Calculated properties

* orthorhombic Ta2Co2AlAs in #40: HSE06 density 10.70 g/cm³, mean distance to the nearest neighbour 2.431 Å, lattice constant a 7.986 Å, lattice constant b 7.987 Å, lattice constant c 11.32 Å